Calculations on RhPt (Pm-3m) with DFT (r2SCAN) yield a density of 16.71 g/cm3, an average nearest-neighbor distance of 2.679 Å, a lattice constant a of 3.094 Å and a ⟨d⟩ from the Pt site to its 8 NNs of 2.679 Å. With DFT (r2SCAN), we obtain for MoZnN2 (P63/mmc) (under biaxial strain of +1.5% in the (10-10) plane) a strain energy per atom of 7.133 meV/atom and an average in-plane stress (σ_xx + σ_yy)/2 (tensile > 0) of 7.564 GPa. With r2SCAN-L, we obtain for Al3GaIn2P6 (P31m) a computed band gap E_g of 1.76 eV. Calculations on MgZnSSe (P63mc) with DFT-PBEsol yield an E_f of -1.04 eV/atom. Calculations on PdNb (P4/mmm) with DFT-PBEsol yield a DOS within ~0.2 eV of E_F of 0.752 states/eV per atom and a ⟨v_F⟩ of 5.433 10⁵ m/s. Calculations on GeSi6C (P3m1) (under biaxial strain of +0.5% in the (0001) plane) with DFT (r2SCAN) yield an out-of-plane strain normal to (0001) of -0.160 %. Calculations on IrNi3La4 (Pm) with DFT-PBEsol yield a volume per atom of 25.7 Å^3/atom. Calculations on AlTaMoC (P63mc) with DFT-PBEsol (remark: without LO-TO splitting) yield an ω_max(Γ) of 667 cm-1.